Simulation summary

When Mg2LaPt (Cmcm) is calculated with DFT-PBEsol (remark: without LO-TO splitting), the top optical phonon is 257 cm⁻¹.
When a sheet of GeSeTe (Pmm2) (5 layers) is calculated with r²SCAN+D3(BJ), the mean distance to the nearest neighbour is 2.470 Å, the height between the outermost atoms is 26.76 Å and the mean spacing of the layers is 5.885 Å.
When a Cu_Zn center (site 1 of 2) in HgZn2S3 (R3m) (1 of 8 replaced) is calculated with DFT (r2SCAN) (remark: doubtful: the moment doesn't fit the electron count, so bands are partly filled on this k-mesh), the calculated widest gap near the Fermi level is 0.925 eV and the calculated gap between filled and empty levels is 0.000 eV.
We ran DFT (LDA) on the CaGaI3(110) surface (C2/m) (thickness t = 12.9 Å) and found that its electron affinity is 3.10 eV.
We ran DFT (r2SCAN) on Mn substituting for Ga in Ti2GaC MAX phase (P63/mmc) (1 in 8) and found that its density of states within about 0.4 eV of the Fermi level is 0.427 states/eV per atom, its spin polarisation near the Fermi level is 4.43 %, its net spin moment of the cell is 3.775 μB and its largest spin moment on one atom is 4.169 μB.
We ran DFT-PBEsol on the iron(10-10) surface (P6/mmm) (thickness t = 7.8 Å) (remark: doubtful) and found that its mean distance to the nearest neighbour is 2.300 Å, its distance between the film's outermost nuclei is 6.545 Å and its shortest distance between two atoms is 2.213 Å.
When the Sc4Ru3Fe(100) surface (I4/mmm) (thickness t = 11.2 Å) is calculated with DFT-PBEsol, the surface energy is 1.98 J/m².
When I substituting for Te in SnMoSe3Te (P3m1) (1 in 4) is calculated with r²SCAN+rVV10, the density of states within about 0.4 eV of the Fermi level is 0.334 states/eV per atom.
When VCrMnSi (F-43m) is calculated with DFT-PBEsol, the volume is 11.4 Å³ per atom.
We ran DFT (LDA) on an In_Nb center in C15 NbCr2 (Fd-3m) (1 of 8 replaced) (remark: doubtful: it includes the strain energy of another functional's geometry) and found that its substitution energy is 0.33 eV.
When an Y_Pt center (site 2 of 3) in tetragonal Pt3Al (P4/mbm) (1 of 24 replaced) is calculated with N12, the substitution energy is -1.22 eV.
We ran DFT-PBEsol on MnPt3Sb8 (R-3) (remark: not the ground state) and found that its elastic constant C13 is 74.55 GPa, its elastic constant C33 is 155.2 GPa, its elastic constant C44 is 57.93 GPa, its largest spin moment on one atom is 2.801 μB, its Poisson's ratio (Hill average) is 0.291 and its longitudinal speed of sound in a polycrystal is 4.077 km/s.
We ran DFT-PBEsol on a v_V^0 center (11-fold site) in V5Ga3 (Fmmm) (32 atoms per supercell) and found that its density of states within about 0.4 eV of the Fermi level is 0.785 states/eV per atom.
When a H_i^0 center in YSc2Zn (P4mm) (32 atoms per supercell) is calculated with hybrid DFT (HSE06), the density of states within about 0.4 eV of the Fermi level is 0.920 states/eV per atom.
When a Sb_Ge center (next to 6 Se) in SnGeSSe3 (P3m1) (1 of 6 replaced) is calculated with r²SCAN+D3(BJ) (remark: doubtful), the net spin moment of the cell is 0.212 μB and the largest spin moment on one atom is 0.026 μB.
When Si substituting for C in K2NaAg3C6N6 (P-31m) (1 in 12) is calculated with DD-RSH-CAM, the calculated widest gap near the Fermi level is 5.431 eV and the calculated gap between filled and empty levels is 5.431 eV.
We ran PBE0+SOC on HgZnTe2 (Pmn2_1) and found that its calculated widest gap near the Fermi level is 1.189 eV and its calculated gap between filled and empty levels is 1.189 eV.
We ran PBEsol+DMFT on a Mn_Cu center in IrCuAl6 (P4/mmm) (1 of 4 replaced) and found that its largest lasting moment of a d shell in the paramagnet is 1.937 μB and its largest instantaneous moment of a d shell is 2.583 μB.
We ran DFT (r2SCAN) on an Au_Pd center in Pt5Pd3 (R-3m) (1 of 12 replaced) and found that its density of states within about 0.4 eV of the Fermi level is 1.505 states/eV per atom.
We ran AM05 on the Cs2K2OsO4(010) surface (C2/m) (thickness t = 12.8 Å) (remark: doubtful: it includes the strain energy of another functional's geometry) and found that its surface energy is 0.43 J/m².
When a V_P^0 center (5-fold site) in Ca2Pt2Pd2P3 (I-4m2) (36-atom host supercell, chemical potentials taken from the elemental phases) is calculated with PET-MAD-S 1.6 (machine-learned potential), the defect formation energy is 2.34 eV.
We ran PET-MAD-S 1.6 (machine-learned potential) on the CaYAuSn(110) surface (F-43m) (thickness t = 5.2 Å) and found that its surface energy is 0.75 J/m².
When a Mn_Ti center in titanium disilicide (P3_212) (1 of 9 replaced) is calculated with DFT (r2SCAN), the density of states within about 0.4 eV of the Fermi level is 0.363 states/eV per atom.
When a V_Cu^0 center (next to 1 Au, 6 Cu and 4 Ga) in Au3Cu7Ga4 (P-1) (28-atom host supercell, chemical potentials taken from the elemental phases) is calculated with DFT (r2SCAN), the defect formation energy is 0.18 eV.
We ran DFT (r2SCAN) on the neptunium tribromide(0001) surface (P6_3/m) (thickness t = 4.4 Å) and found that its electron affinity is 3.72 eV.
We ran hybrid DFT (HSE06) on Bi substituting for Tl in TlTe (C2/c) (1 in 16) (remark: doubtful: the k-mesh, or the interpolation on it, may be too coarse) and found that its substitution energy is 0.35 eV.
When the Ge5Si4C(11-20) surface (R3m) (thickness t = 5.7 Å) is calculated with HISS, the density of states within about 0.2 eV of the Fermi level is 0.182 states/eV per atom.
We ran PET-MAD-S 1.6 (machine-learned potential) on Ti2Si (I4/mcm) and found that its energy of formation is -0.71 eV per atom.
We ran TM on Cl substituting for Te in ScTeS (Cmcm) (1 in 12) (remark: doubtful: it includes the strain energy of another functional's geometry) and found that its substitution energy is -1.43 eV.
We ran hybrid DFT (HSE06) on the Mn6Rh5Pd(010) surface (Cmmm) (thickness t = 12.7 Å) (remark: doubtful: it includes the strain energy of another functional's geometry) and found that its surface energy is 1.78 J/m².
We ran MS0 on the V3Mo2Ru(110) surface (P4/mmm) (thickness t = 4.3 Å) (remark: doubtful) and found that its density of states within about 0.2 eV of the Fermi level is 1.193 states/eV per atom.
When a freestanding sheet of Bi4Sb2SeTe8 (Cm) (1L) is calculated with HSE06+D3(BJ) (remark: doubtful), the ionization potential is 5.58 eV.